[r2SCAN] Eu2BiSb2 (europium bismuth antimonide) [Immm], +1% [010] uniaxial strain: density of states within about 0.2 eV of the Fermi level = 1.392 states/eV per atom, spin polarisation near the Fermi level = 79.16 %, largest spin moment on one atom = 6.467 μB
[HSE06] Hf3CdC [Cmcm], on the lattice of Hf3AlC: density of states within about 0.2 eV of the Fermi level = 0.372 states/eV per atom
[r2SCAN] Nb2AuC [P63/mmc], +2% biaxial strain in the (11-20) plane: density of states within about 0.2 eV of the Fermi level = 0.518 states/eV per atom, energy relative to the unstrained cell = 11.95 meV/atom, mean in-plane stress, positive in tension = 6.367 GPa
[r2SCAN] Ga4BN2As3 [R3m]: density of states within about 0.2 eV of the Fermi level = 0.120 states/eV per atom